Calculated properties

Formula	Case	Functional	Average dynamical charge of Ga, Born (transverse) [e]	Average dynamical charge of Zr, Born (transverse) [e]	Average dynamical charge of O, Born (transverse) [e]
O-deficient, Ga-doped monoclinic ZrO₂ (P21/c), 12.5% of cation sites holding Ga and 3.12% of O sites empty for charge neutrality	epitaxially strained to the (001) plane of the polar phase at +2% biaxial strain, in its own lowest-energy orientation, single Zr₂₈Ga₄O₆₂ SQS	r2SCAN+rVV10	3.57	5.23	-2.59